When an Au_Cu center in CuF3 (R-3c, No. 167) (site fraction 1/8) is calculated with LAK (remark: doubtful: it includes the strain energy of another functional's geometry), the substitution energy E_sub is 1.58 eV.

When MoSiC2 (11-20) (R3m, No. 160) (6.2 Å thick film) is calculated with DFT-r2SCAN, the work function Φ is 4.59 eV.

We ran DFT-HSE06 on WSTe (F-43m, No. 216) (remark: doubtful: it includes the strain energy of another functional's geometry) and found that its formation energy per atom is -0.40 eV atom⁻¹.

We ran optPBE-vdW on CsLaIn2I6 (R3, No. 146) (remark: doubtful: it includes the strain energy of another functional's geometry) and found that its formation energy per atom is -1.43 eV atom⁻¹.

When a neutral Y vacancy (next to 4 Bi and 2 Se) in Y5Bi4Se (I4/m) (30-atom cell, from the pure elements) is calculated with DFT-PBEsol, the formation enthalpy is 2.63 eV.

We ran DFT-PBEsol on Heusler MnRh2Al (110) (6.3 Å thick film) and found that its density of states within about 0.2 eV of the Fermi energy is 0.833 states/eV per atom and its highest spin magnetic moment among all atomic sites is 3.810 Bohr magnetons.

When a V_Pd[0] center in Ir2PdSi2 (P4/mbm, No. 127) (40 atoms per supercell, pure elements as reference) is calculated with DFT-HSE06 (remark: doubtful: it includes the strain energy of another functional's geometry), the formation enthalpy is 1.01 eV.

When Fr2PdBr6 (111) (Fm-3m, No. 225) (6.2 Å thick film) is calculated with DFT-HSE06, the calculated smallest direct gap is 2.209 eV.

When an Al_Zn center (next to 4 S) in Mg2Zn2S3Se (R3m, No. 160) (site fraction 1/8) is calculated with PET-OMat-S (machine-learned potential), the substitution energy E_sub is 0.19 eV.

We ran r2SCAN+D4 on a S_Se center in BeZn3Se4 (P-43m, No. 215) (site fraction 1/16) and found that its substitution energy E_sub is -0.41 eV.

We ran DFT-PBEsol on a F_O center (next to 2 Pt) in Ca2PtO4 (Pbam, No. 55) (site fraction 1/16) and found that its cell spin magnetic moment is 1 Bohr magnetons and its highest spin magnetic moment among all atomic sites is 0.429 Bohr magnetons.

We ran AM05 on SrNbB4 (Cmmm, No. 65) and found that its density of states within about 0.4 eV of the Fermi energy is 0.278 states/eV per atom.